First-principles data

| formula | case | theory | remark | result |
|---|---|---|---|---|
| polar orthorhombic (Pca21) Hf0.5Zr0.5O2 with La on 6.25% of the cation sites and compensating vacancies on 1.56% of the O sites | (001) film at +1% biaxial strain, one quasi-random Hf15Zr15La2O63 cell, uniform polarization reversal with the polar and spacer layers swapping roles | LDA | not checked against measurements | energy barrier for polarization reversal 40.0 meV per formula unit; total energy change on polarization reversal with the dopant configuration frozen 22.9 meV per formula unit; ½ΔP on switching, c-axis component 41.7 μC/cm² |
| wz-AlN:Ca,Si with 8.33% Ca and 8.33% Si as percentages of all cation sites | (0001) film with εxx = εyy = +3% in the film plane, one Al40Ca4Si4N48 SQS supercell, all dipoles reversed together via the layered hexagonal structure | LDA | not checked against measurements | energy barrier for polarization reversal 210.3 meV per formula unit; total energy change on polarization reversal with the dopant configuration frozen 3.1 meV per formula unit; ½ΔP on switching, c-axis component 118.5 μC/cm² |
| wurtzite Al0.67Sc0.33N doped with 8.33% La on the cation sites | (0001) film with εxx = εyy = +2% in the film plane, one Al28Sc16La4N48 SQS supercell, all dipoles reversed together via the layered hexagonal structure | r²SCAN | not checked against measurements | energy barrier for polarization reversal 201.3 meV per formula unit; total energy change on polarization reversal with the dopant configuration frozen 10.2 meV per formula unit; ½ΔP on switching, c-axis component 92.6 μC/cm² |
| polar orthorhombic (Pca21) ZrO2 with Fe on 12.5% of the cation sites and compensating vacancies on 3.12% of the O sites | stress-free, one quasi-random Zr28Fe4O62 cell, uniform polarization reversal with the polar and spacer layers swapping roles | LDA | not checked against measurements | energy barrier for polarization reversal 55.2 meV per formula unit; total energy change on polarization reversal with the dopant configuration frozen 47.5 meV per formula unit; ½ΔP on switching, c-axis component 45.6 μC/cm² |
| polar orthorhombic (Pca21) ZrO2 with Ca on 3.12% of the cation sites and compensating vacancies on 1.56% of the O sites | (111) film at +1% biaxial strain, one quasi-random Zr31CaO63 cell, uniform polarization reversal through the tetragonal structure | HSE06 on r2SCAN+rVV10 geometries | not checked against measurements | energy barrier for polarization reversal 23.9 meV per formula unit |
| Ba-doped polar orthorhombic HfO2 (Pca2₁) with Ba on 6.25% of cation sites and charge-compensating vacancies on 3.12% of O sites | cell relaxed to zero stress, single Hf30Ba2O62 SQS, lowest-energy polarization inversion path found with no imposed uniformity, 32 f.u. | r2SCAN+rVV10 | not checked against measurements | energy barrier for polarization reversal 23.8 meV per formula unit |
| wz-AlN:Mg,Mo with 25% Mg and 8.33% Mo as percentages of all cation sites | zero stress, one Al32Mg12Mo4N48 SQS supercell, coherent switching path through the planar layered-hexagonal structure | PBEsol | not checked against measurements; an electronic state is unsure; a structure wasn't relaxed in its final electronic state; sensitive to the k-mesh or electronic state | energy barrier for polarization reversal 80.2 meV per formula unit; total energy change on polarization reversal with the dopant configuration frozen 22.2 meV per formula unit |
| polar orthorhombic (Pca21) HfO2 with Ce on 6.25% of the cation sites | biaxially strained (0%) (001) film, single Hf30Ce2O64 SQS, coherent polarization reversal, O-crossing path through Pbcm (cation planes traversed) | PBEsol | not checked against measurements | energy barrier for polarization reversal 168.3 meV per formula unit; total energy change on polarization reversal with the dopant configuration frozen -0.1 meV per formula unit; ½ΔP on switching, c-axis component 69.4 μC/cm² |
| HfO2 in space group Pca2₁ (No. 29) | (011) thin film, +2% biaxial misfit strain, collective polarization reversal with O²⁻ moving across the cation layers, via space group Pbcm | r²SCAN | not checked against measurements | energy barrier for polarization reversal 179.8 meV per formula unit; ½ΔP on switching, c-axis component 73.3 μC/cm² |
| ZrO2 in space group Pca2₁ (No. 29) | (111) thin film, -2% biaxial misfit strain, collective polarization reversal with O²⁻ moving across the cation layers, via space group Pbcm | HSE06 on r2SCAN+rVV10 geometries | not checked against measurements | energy barrier for polarization reversal 147.1 meV per formula unit |
| Sb-doped polar orthorhombic ZrO2 (Pca2₁) with Sb on 6.25% of cation sites and charge-compensating vacancies on 1.56% of O sites | cell relaxed to zero stress, single Zr30Sb2O63 SQS, all units switched together via the tetragonal structure | PBEsol | not checked against measurements | energy barrier for polarization reversal 40.7 meV per formula unit; total energy change on polarization reversal with the dopant configuration frozen 32.3 meV per formula unit; ½ΔP on switching, c-axis component 46.3 μC/cm² |
| wurtzite GaN doped with 8.33% B on the cation sites | (0001) film with εxx = εyy = +3% in the film plane, one Ga44B4N48 SQS supercell, all dipoles reversed together via the layered hexagonal structure | PBEsol | not checked against measurements | energy barrier for polarization reversal 372.7 meV per formula unit; total energy change on polarization reversal with the dopant configuration frozen 0.0 meV per formula unit |
| Pca2_1 HfO2:(Gd,Sc) with 3.12% Gd and 3.12% Sc on the cation sublattice and 1.56% charge-compensating V_O on the O sublattice | σ = 0, Hf30GdScO63 SQS (one configuration), homogeneous P reversal through Pbcm, O anions traversing the metal planes | LDA | not checked against measurements | energy barrier for polarization reversal 161.9 meV per formula unit; total energy change on polarization reversal with the dopant configuration frozen 3.3 meV per formula unit; ½ΔP on switching, c-axis component 66.8 μC/cm² |
| Bi-doped polar orthorhombic ZrO2 (Pca2₁) with Bi on 18.8% of cation sites and charge-compensating vacancies on 4.69% of O sites | σ = 0, Zr26Bi6O61 SQS (one configuration), homogeneous P reversal through Pbcm, O anions traversing the metal planes | r²SCAN | not checked against measurements; a more distorted form of the stress-free polar phase is lower | energy barrier for polarization reversal 159.3 meV per formula unit; total energy change on polarization reversal with the dopant configuration frozen 52.3 meV per formula unit; ½ΔP on switching, c-axis component 68.4 μC/cm² |
| Ba-doped polar orthorhombic ZrO2 (Pca2₁) with Ba on 3.12% of cation sites and charge-compensating vacancies on 1.56% of O sites | (111) layer, -3% biaxial strain, one quasi-random Zr31BaO63 structure, lowest polarization-inversion path found with no constraint on the path, 32 formula units | r2SCAN+rVV10 | not checked against measurements | energy barrier for polarization reversal 17.6 meV per formula unit |
| w-AlN:Sc with Sc at 33.3% of cation sites, located in every other (0001) cation plane | zero stress, Al32Sc16N48 supercell, homogeneous polarization switching via the layered hexagonal phase | LDA | not checked against measurements | energy barrier for polarization reversal 66.4 meV per formula unit; total energy change on polarization reversal with the dopant configuration frozen 0.0 meV per formula unit |
| wurtzite ZnO doped with 33.3% Mg on the cation sites | (0001) film with εxx = εyy = +2% in the film plane, one Zn32Mg16O48 SQS supercell, all dipoles reversed together via the layered hexagonal structure | r²SCAN | not checked against measurements | energy barrier for polarization reversal 104.7 meV per formula unit; total energy change on polarization reversal with the dopant configuration frozen -0.1 meV per formula unit |
| Nd-doped polar orthorhombic HfO2 (Pca2₁) with Nd on 6.25% of cation sites and charge-compensating vacancies on 1.56% of O sites | cell relaxed to zero stress, single Hf30Nd2O63 SQS, lowest-energy polarization inversion path found with no imposed uniformity, 32 f.u. | r2SCAN+rVV10 | not checked against measurements | energy barrier for polarization reversal 46.5 meV per formula unit |
| polar orthorhombic (Pca21) ZrO2 with Sn on 12.5% of the cation sites | cell relaxed to zero stress, single Zr28Sn4O64 SQS, lowest-energy polarization inversion path found with no imposed uniformity, 32 f.u. | PBEsol | not checked against measurements; the saddle is unconfirmed | energy barrier for polarization reversal 27.6 meV per formula unit |
| wurtzite AlN with Sc on 16.7% of the cation sites | (0001) film at +1% biaxial strain, one quasi-random Al40Sc8N48 cell, uniform polarization reversal through the layered hexagonal structure | r²SCAN | not checked against measurements | energy barrier for polarization reversal 267.6 meV per formula unit; total energy change on polarization reversal with the dopant configuration frozen 0.9 meV per formula unit |
| wurtzite AlN doped with 8.33% In on the cation sites, with the dopants aligned in continuous columns along the c axis | zero stress, Al44In4N48 supercell, lowest-energy unconstrained polarization switching path found for 48 formula units | PBEsol | not checked against measurements | energy barrier for polarization reversal 90.6 meV per formula unit |
| Mn-doped polar orthorhombic ZrO2 (Pca2₁) with Mn on 6.25% of cation sites and charge-compensating vacancies on 3.12% of O sites | cell relaxed to zero stress, single Zr30Mn2O62 SQS, all units switched together via the tetragonal structure | HSE06 on r2SCAN+rVV10 geometries | not checked against measurements; probably an upper bound | energy barrier for polarization reversal 26.6 meV per formula unit |
| polar orthorhombic (Pca21) Hf0.5Zr0.5O2 with La on 3.12% of the cation sites and Ta on 3.12% of the cation sites | cell relaxed to zero stress, single Hf15Zr15LaTaO64 SQS, all units switched together via the tetragonal structure | PBEsol | not checked against measurements | energy barrier for polarization reversal 53.6 meV per formula unit; total energy change on polarization reversal with the dopant configuration frozen -2.8 meV per formula unit; ½ΔP on switching, c-axis component 53.3 μC/cm² |
| wurtzite GaN doped with 8.33% Gd on the cation sites | (0001) film with εxx = εyy = -2% in the film plane, one Ga44Gd4N48 SQS supercell, all dipoles reversed together via the layered hexagonal structure | LDA | not checked against measurements | energy barrier for polarization reversal 593.8 meV per formula unit; total energy change on polarization reversal with the dopant configuration frozen 0.4 meV per formula unit |